1. Li6AsO5I (space group F-43m): vdW-DF2 isotropic shear modulus μ (Hill approximation) 34.01 GPa, E<sub>VRH</sub> 84.16 GPa, elastic constant C<sub>11</sub> 94.16 GPa, elastic constant C<sub>12</sub> 32.96 GPa, elastic constant C<sub>44</sub> 36.50 GPa